DFT results

Formula & Symmetry & Functional & Calculated band gap [eV] \\
\hline
BeGeAsP & Cc & GW (G0W0 from r2SCAN) & 1.59 \\